| crystal | symmetry | system | method | remark | result |
|---|---|---|---|---|---|
| the reaction cyclo[CCHCHCHCH]* → cyclo[CCCHCHCH]* + H* on Si-terminated PtSi(011) (axes b < a < c) | - | - | harmonic transition-state theory on optB88-vdW//rev-vdW-DF2 | the same calculation in rev-vdW-DF2 missed its lab check on barriers | log10 of the forward rate constant in s⁻¹ (200 °C) -0.2; log10 of the forward rate constant in s⁻¹ (300 °C) 2.1; log10 of the forward rate constant in s⁻¹ (400 °C) 3.8; log10 of the backward rate constant in s⁻¹ (300 °C, per site at unit coverages) 1.8 |
| amorphous In-Ga-Zn oxide (In:Ga:Zn = 1:1:4) | - | O atom (bonded to 1 In and 3 Zn at 2.00 to 2.15 Å), defect-free, quenched sample 2 | LAK on r2SCAN geometries | such values missed their lab check; a learned potential made the glass; the sign means little, as η is near 1 | quadrupole coupling C_Q of ¹⁷O -2.21 MHz |
| reaction TiBr* + H* → Ti* + HBr* on Al-terminated γ-TiAl(110) | - | - | harmonic transition-state theory on r2SCAN+rVV10//rev-vdW-DF2 | the same calculation in rev-vdW-DF2 missed its lab check on barriers; the energy of spin polarization is rev-vdW-DF2's; only an estimate, as no saddle converged; the slab's lower magnetic state isn't used | log10 of the forward rate constant in s⁻¹ (200 °C, per site at unit coverages) -16.6; log10 of the forward rate constant in s⁻¹ (300 °C, per site at unit coverages) -11.4; log10 of the forward rate constant in s⁻¹ (400 °C, per site at unit coverages) -7.7; log10 of the backward rate constant in s⁻¹ (300 °C, per site at unit coverages) 12.1 |
| amorphous SiO2 between W(110) electrodes with 1.8 more O per nm² | - | O atom (bonded to 1 Si at 1.67 Å and 1 W at 1.91 Å with an angle of 103°; 2.1 Å into the amorphous SiO2 from the electrode's outer plane) in a stack | PBEsol ΔSCF on r2SCAN geometries | atoms' shifts narrowly missed their lab check; one small model of the interface; the stack has a lower, rebuilt form; the shift's zero is unsure by a few tenths of an eV | core-level O 1s binding-energy shift (relative to the mean line 3 to 5.5 Å from the metal in the amorphous SiO2) -2.36 eV; initial-state part of the O 1s shift (relative to the mean line 3 to 5.5 Å from the metal in the amorphous SiO2) -0.39 eV; final-state (screening) part of the O 1s shift (relative to the mean line 3 to 5.5 Å from the metal in the amorphous SiO2) -1.97 eV |
| aqueous conversion of [Zn(C3H6NO2)(H2O)4]⁺ (octahedral, singlet, ligand bound by 1 amine N and 1 carboxyl O) to [Zn(C3H6NO2)(H2O)3]⁺ (trigonal bipyramidal, singlet, ligand bound by 1 amine N and 1 carboxyl O) | - | balanced by liquid water; ligand, in any protonation state: β-alaninate | LC-ωPBE-D3(BJ)/SMD//B3LYP-D4 with no outer waters | not checked against measurements | standard Gibbs energy change at 25 °C 1.7 kJ/mol |
| tungstenite (WS$_2$) | P6$_3$/mmc | Pd$_{W}$ center | r2SCAN+rVV10 with HSE06 band edges | a charge may not be stable | highest stable charge 1 e; lowest stable charge -2 e |
| Si-terminated TiSi(210) (unit cell with b < c < a) with an adsorbed layer of SiF | - | surface cell area 0.97 nm² | optB88-vdW//rev-vdW-DF2 | not checked against measurements; at best metastable in rev-vdW-DF2 | mean formation energy per adsorbate (14.4 per nm², against HF(g), SiH4(g) and H2(g)) -1.04 eV |
| baddeleyite (ZrO$_2$) | - | Si$_{Zr}$ center, spin magnetic moments of 0 and 1 μB in charge states 0 and -1, respectively, metastable in charge state -1 | DFT-HSE06 | the host also self-traps holes; such energies were too low in their lab check | vertical emission energy if radiative (hole capture at charge -1) 4.28 eV |